DFT results

Q: What does MACE-MPA-0 (machine-learned potential) give for Ni8RhTa2 (space group C2/m)?
A: The formation energy is -0.27 eV/atom.

Q: What does DFT-LDA give for Al2Ti2O7 (space group C2/m) (remark: doubtful: it includes the strain energy of another functional's geometry)?
A: The formation energy is -3.28 eV/atom.

Task: estimate the DFT-LDA result for Rh2ScYTe2 (space group P-4m2).
Answer: formation energy -1.15 eV/atom

Q: What does r²SCAN give for Cu3WTi3 (space group R3m)?
A: The formation energy is 0.17 eV/atom.